Crystal & Space group & Theory & Result \\
\hline
CuSbTeO$_6$ & #163 & r2SCAN+U & electrons per atom (filled shells, Cu 3d) 9.8; band centre from the Fermi level (filled shells, Cu 3d) -0.69 eV; electrons per atom (filled shells, Sb 5s) 0.8; band centre from the Fermi level (filled shells, Sb 5s) -10.27 eV; electrons per atom (filled shells, Sb 5p) 1.1; band centre from the Fermi level (filled shells, Sb 5p) -6.87 eV \\
CuCs$_2$Sb & #63 & r2SCAN+rVV10 & electrons per atom (filled shells, Sb 5p) 4.6; band centre from the valence band top (filled shells, Sb 5p) -1.32 eV \\
Ag$_2$HPO$_4$ (disilver hydrogen phosphate) & #151 & r2SCAN meta-GGA & electrons per atom (filled shells, O 2p) 5.1; band centre from the valence band top (filled shells, O 2p) -4.18 eV \\
ZnOsTh$_2$ & #11 & r2SCAN meta-GGA & electrons per atom (filled shells, Th 6d) 3.0; band centre from the Fermi level (filled shells, Th 6d) -2.19 eV; electrons per atom (filled shells, Th 5f) 0.5; band centre from the Fermi level (filled shells, Th 5f) -1.68 eV; electrons per atom (filled shells, Os 5d) 7.0; band centre from the Fermi level (filled shells, Os 5d) -2.30 eV \\
Ga$_3$Rh$_4$Sc$_2$ & #12 & r2SCAN meta-GGA & electrons per atom (filled shells, Sc 3d) 1.8; band centre from the Fermi level (filled shells, Sc 3d) -2.73 eV; electrons per atom (filled shells, Rh 4d) 8.4; band centre from the Fermi level (filled shells, Rh 4d) -2.68 eV; electrons per atom (filled shells, Ga 4s) 1.1; band centre from the Fermi level (filled shells, Ga 4s) -7.11 eV \\
ZnIrMnV & #216 & r2SCAN meta-GGA & electrons per atom (filled shells, V 3d) 3.9; band centre from the Fermi level (filled shells, V 3d) -2.46 eV; electrons per atom (filled shells, Mn 3d) 5.7; band centre from the Fermi level (filled shells, Mn 3d) -2.98 eV; electrons per atom (filled shells, Ir 5d) 8.2; band centre from the Fermi level (filled shells, Ir 5d) -3.49 eV \\
GeSi2As3 & C2/m & r2SCAN+rVV10 & electrons per atom (filled shells, As 4p) 3.4; band centre from the valence band top (filled shells, As 4p) -3.27 eV \\
Ga$_2$InAg$_4$ & #1 & r2SCAN meta-GGA & electrons per atom (filled shells, Ag 4d) 9.8; band centre from the Fermi level (filled shells, Ag 4d) -5.24 eV; electrons per atom (filled shells, In 5s) 1.3; band centre from the Fermi level (filled shells, In 5s) -5.74 eV; electrons per atom (filled shells, In 5p) 2.3; band centre from the Fermi level (filled shells, In 5p) -3.51 eV \\
PtNi$_3$Y$_4$ & #25 & r2SCAN meta-GGA & electrons per atom (filled shells, Y 4d) 2.1; band centre from the Fermi level (filled shells, Y 4d) -2.14 eV; electrons per atom (filled shells, Ni 3d) 8.9; band centre from the Fermi level (filled shells, Ni 3d) -1.73 eV; electrons per atom (filled shells, Pt 5d) 9.0; band centre from the Fermi level (filled shells, Pt 5d) -3.80 eV \\
VPd5 & Cmmm & r2SCAN meta-GGA & electrons per atom (filled shells, V 3d) 3.6; band centre from the Fermi level (filled shells, V 3d) -2.02 eV; electrons per atom (filled shells, Pd 4d) 9.3; band centre from the Fermi level (filled shells, Pd 4d) -2.90 eV \\
In$_8$Au$_2$Pd$_3$ & #65 & r2SCAN meta-GGA & electrons per atom (filled shells, In 5p) 2.0; band centre from the Fermi level (filled shells, In 5p) -3.64 eV \\
Fe6CoRh5 & Immm & r2SCAN meta-GGA & electrons per atom (filled shells, Fe 3d) 6.5; band centre from the Fermi level (filled shells, Fe 3d) -3.97 eV; electrons per atom (filled shells, Co 3d) 7.8; band centre from the Fermi level (filled shells, Co 3d) -3.01 eV; electrons per atom (filled shells, Rh 4d) 8.4; band centre from the Fermi level (filled shells, Rh 4d) -3.41 eV \\
Au$_2$Ca$_5$Sb & #140 & r2SCAN meta-GGA & electrons per atom (filled shells, Au 5d) 9.8; band centre from the Fermi level (filled shells, Au 5d) -4.98 eV; electrons per atom (filled shells, Sb 5s) 1.8; band centre from the Fermi level (filled shells, Sb 5s) -9.56 eV; electrons per atom (filled shells, Sb 5p) 4.9; band centre from the Fermi level (filled shells, Sb 5p) -2.74 eV \\
LiCaBr3 & P21/m & r2SCAN+rVV10 & electrons per atom (filled shells, Br 4p) 5.7; band centre from the valence band top (filled shells, Br 4p) -1.20 eV \\
C3H6O2 & P21/c & r2SCAN+rVV10 & electrons per atom (filled shells, C 2p) 2.8; band centre from the valence band top (filled shells, C 2p) -3.74 eV; electrons per atom (filled shells, H 1s) 0.7; band centre from the valence band top (filled shells, H 1s) -4.25 eV; electrons per atom (filled shells, O 2p) 4.7; band centre from the valence band top (filled shells, O 2p) -3.29 eV \\
Bi$_5$ZrY$_3$ & #193 & r2SCAN+rVV10 & electrons per atom (filled shells, Y 4d) 2.0; electrons per atom (filled shells, Zr 4d) 3.1; band centre from the Fermi level (filled shells, Zr 4d) -2.12 eV; electrons per atom (filled shells, Bi 6s) 1.7; band centre from the Fermi level (filled shells, Bi 6s) -11.09 eV; electrons per atom (filled shells, Bi 6p) 3.6 \\